Calculated properties

- W (Im-3m), ordered alloy with Mo on 1 of 16 W sites, neutral W15Mo cell of symmetry Pm-3m, in tension along [100], other stresses relaxed: RPBE (remark: not checked against measurements; earlier instabilities weren't tested; too small to tell from the k-mesh's error) relative change in ideal tensile strength (ITS) compared with the undoped material 0.0 %